Calculated properties

| Formula | Case | Functional | Remark | Result |
|---|---|---|---|---|
| pre-reaction adduct for gas-phase formation of W(OC6H5)Cl4 and HCl from WCl5 and C6H5OH | doublet; second reactant: a molecular model of a phenolic hydroxyl; surface modeled: an oxidised carbon mask, or a resist | ωB97X-D3(BJ) | - | entropy at 298 K and 1 bar relative to the separated reactants -155.9 J/(mol K); total Hirshfeld charge on the first reactant's atoms -0.22 e; net spin population on the first reactant's atoms 1.00 |
| gaseous GaMe2(NCO) | name: (isocyanato)dimethylgallium | r²SCAN-D4//ωB97X-D3(BJ) | not checked against measurements | vertical ionization energy 9.39 eV; adiabatic ionization energy 9.10 eV; adiabatic electron affinity 0.61 eV; anion vertical detachment energy 1.61 eV |
| the transition state of the gas-phase ligand exchange Pt(acac)2 + AlCl3 → Pt(acac)Cl + Al(acac)Cl2 | singlet path; acac: acetylacetonate | ωB97X-D3(BJ) | - | Al-O distance (forming bond) 1.87 Å; Al-O Mayer bond order (forming bond) 0.64 |
| a free-standing (001) film of 8 cation layers cut from polar orthorhombic (Pca21) HfO2 | polar axis c, in-plane lattice relaxed, with areas as cut, bare, faces named by its polarization as cut | HSE06 on r²SCAN+rVV10 geometries | not checked against measurements; the film left that phase as it relaxed, and what it became depends on the search | excess energy per surface area (mean of both faces, relative to the crystal) 1.112 J/m²; energy relative to the bulk monoclinic (P21/c) phase 299.7 meV per cation; vacuum level at the polarization's positive face minus that at its negative face 0.00 eV |
| anatase TiO2 (001), hydroxylated with 4.7 terminal OH per nm², at a HCl coverage of 6.2 per nm² | removal of one surface atom as H2O(g), lateral cell area of 1.28 nm² | r²SCAN+rVV10 | not checked against measurements; an upper bound | removal energy (at the easiest site found, with any ligands taken from the surface) 0.83 eV |
| amorphous In2O3 | In atom (bonded to 6 O; 3.44 Å from the defect) at interstitial H (charge -1; as H on metal; nearest metals In at 1.9 Å, In at 1.9 Å, In at 2.7 Å, In at 2.7 Å and In at 3.4 Å) | DFT-r2SCAN | not checked against measurements; a learned potential made the glass; usually not the lowest form at this charge; includes a lasting rearrangement of the glass; without the cell's charged background, about 0.2 eV higher per unit of positive charge; with the core hole its sign may differ | initial-state In 1s binding-energy shift (relative to its element's mean in the defect-free film) -0.11 eV; initial-state In 1s binding-energy shift (relative to the same atom without the defect) 0.01 eV |
| gas-phase dissociation AsCl2(NEtMe) → AsCl2 + NEtMe | - | r²SCAN-D4//ωB97X-D3(BJ) | not checked against measurements | bond dissociation energy at 0 K 2.32 eV |
| Ta at the Σ13 (31-40)[0001] symmetric tilt grain boundary in hcp Ru | substituting on the most open Ru site, one solute atom per 0.83 nm² | DFT-r2SCAN | this method missed its lab check | segregation energy from a substitutional site in bulk Ru (negative if bound) -0.90 eV |